With r2SCAN, we obtain for Cu2ZnSiSSe3 (Cm) (remark: without LO-TO splitting) a highest-frequency Γ mode without LO–TO splitting of 454 1/cm.
With PBEsol, we obtain for ScNbO4 (I4_1/a) an average high-frequency dielectric constant of 5.726, an isotropically averaged refractive index n(λ → ∞) of 2.393 and a birefringence (ne − no) of -0.134.
With PET-OMAD-S (machine-learned potential), we obtain for W4GaC2As (P-6m2) (remark: doubtful: the cell is unstable against strain in DFT) a bulk modulus B of 214 GPa.
With rVV10, we obtain for ordered TiS0.5Se1.5 (P-3m1) (remark: without LO-TO splitting) a highest-frequency Γ mode without LO–TO splitting of 337 1/cm.
Calculations on GaSiSb (P-3m1) (in the GaGeSb lattice) with PBEsol yield a lowest zone-center optical phonon frequency (negative if imaginary) of 42.64 1/cm.
With PBEsol, we obtain for LiNbPtCd (F-43m) a V/N of 16 Å^3/atom.
With PBEsol, we obtain for Ca2SnGeP4 (I-4) (remark: without LO-TO splitting) a highest-frequency Γ mode without LO–TO splitting of 379 1/cm.
With r2SCAN+SOC, we obtain for Sr5CaAg4Li2 (C2/m) (remark: doubtful: it includes the strain energy of another functional's geometry) a formation energy per atom of -0.1 eV per atom.
With PET-OMat-S (machine-learned potential), we obtain for Rb2Na2SeTe (P4mm) (remark: without LO-TO splitting) a highest-frequency Γ mode without LO–TO splitting of 180 1/cm.
With r2SCAN+rVV10, we obtain for Au2CrO2 (P-3m1) (biaxially strained by +0.5% in the (0001) plane) (remark: doubtful: the k-mesh, or the interpolation on it, may be too coarse) a net magnetization of 0.5 μB/atom.
Calculations on beta-BiAsO4 with PET-OMAD-S (machine-learned potential) (remark: without LO-TO splitting) yield a highest-frequency Γ mode without LO–TO splitting of 759 1/cm.
Calculations on Ti3Mo (Imma) with PET-OMAD-S (machine-learned potential) yield a formation energy per atom of 0.0 eV per atom.
Calculations on Zr3S2Se4 (R3) with r2SCAN+D3(BJ) yield a unit-cell edge length a of 6.489 angstrom, a c lattice constant of 18.25 angstrom, a volumetric mass density of 4.893 g/cm3, a mean NN distance of 2.617 angstrom, a distance from zirconium to the closest atom in its first coordination shell of 2.560 angstrom and a longest center-to-vertex distance in the Zr coordination polyhedron of 2.696 angstrom.
Calculations on GaAl3As4 (P3m1) (on the lattice of InAl3As4) with rev-vdW-DF2 (remark: without LO-TO splitting) yield a highest-frequency Γ mode without LO–TO splitting of 348 1/cm.
Calculations on CoAg4Sn (C2/m) with r2SCAN yield a formation energy per atom of 0.2 eV per atom.
With r2SCANh, we obtain for AgZnInS3 (Cm) a V/N of 23 Å^3/atom.
With PBEsol, we obtain for K2Cs2SSe (P4mm) a lowest zone-center optical phonon frequency (negative if imaginary) of -41.55 1/cm, an average high-frequency dielectric constant of 3.988, a threshold energy for strong absorption (10 per micrometer) of 2.997 eV, a reflectance R at λ = 589 nm of 16.92 %, a n at 589 nm of 2.397 and an Im(ñ) at 589 nm of 0.013.
With PBEsol, we obtain for CsKH2Br4 (I422) an electron effective mass of 0.35 mₑ.
Calculations on VRh3 (Pm-3m) (uniaxially strained by +1.2% along [001]) with HISS yield a theoretical band gap Eg of 0.0 eV.
Calculations on W2CuCS2 (P3m1) with LDA (remark: doubtful: it includes the strain energy of another functional's geometry) yield a formation energy per atom of -0.3 eV per atom.
With PBEsol, we obtain for Sc3C (R-3m) a formation energy per atom of -0.3 eV per atom.
Calculations on MnCoGa (I4mm) with r2SCAN yield a formation energy per atom of -0.3 eV per atom.
Calculations on Sn7Ge4Si (P3m1) with MACE-MPA-0 (machine-learned potential) yield a formation energy per atom of 0.1 eV per atom.
With PET-OMAD-S (machine-learned potential), we obtain for Cs2NaRhCl6 (P-3m1) a formation energy per atom of -1.5 eV per atom.